r²SCAN+rVV10 gives an F atom (bonded to Zn of the surface) of intact adsorbed ClF3 on hydroxylated wurtzite ZnO(0001), with 5.6 bridging OH per nm² (coverage 0.92 per nm²) (remark: the slab has an unscreened polarization field; partly dissociated, with a bond stretched by over 18%; at best metastable, as a reacted form is lower; a bond of the surface opens) a F–Zn(surf) bond length of 2.05 Å and a vertical offset Δz from the highest non-H atom of the pre-adsorption surface of 0.5 Å.